Crystal, Case, Method, Remark, q_Bader of the reacting Hf atom at the transition state [e], q_Bader of the reacting O atom at the transition state [e], q_Bader of the reacting S atom at the transition state [e], q_Bader of the reacting H atom at the transition state [e]
aminated m-HfO2(001) with 3.8 bridging NH2/nm² and 3.8 bridging OH/nm², "reaction BuSH → SBu* + H* (by S-H scission; BuSH = butanethiol), A = 1.06 nm² per cell", r2SCAN+rVV10, the slab has a lower form, 2.65, -1.30, -0.51, 0.43